Simulation summary

LAK on r2SCAN geometries gives an O atom (bonded to 1 Ga and 2 Zn; 3.57 Å from the defect) at an O vacancy holding one H (charge -1; as H on metal; the missing O was bonded to 1 In, 1 Ga and 1 Zn; nearest metals Zn at 2.2 Å, Ga at 2.2 Å, In at 2.5 Å, Ga at 2.8 Å and Zn at 3.1 Å) in amorphous In-Ga-Zn-O (In:Ga:Zn = 1:4:1) (remark: such values missed their lab check; a learned potential made the glass; it may ionize in a larger cell; metals trap two of the electrons, and in HSE06 such forms are almost never as stable as charge +1; the sign means little, as η is near 1) a NQCC C_Q for ¹⁷O of -3.35 MHz.
r2SCAN on HSE06 geometries gives a defect pair of O on a lattice site and Sn on a lattice site in carbon [Fd3̄m, cubic] (charge -1, spin 1/2, about C1 symmetry, nucleus: C with 3 C at 1.48 to 1.54 Å and 1 Sn at 2.22 Å, 2.97 Å from the atom with the most spin) (remark: in a test radical the isotropic part was over 25% off the all-electron value) an isotropic HFCC for ¹³C of 27.6 MHz and a ¹³C anisotropic hyperfine parameter b (A∥ = a + 2b) of 5.15 MHz.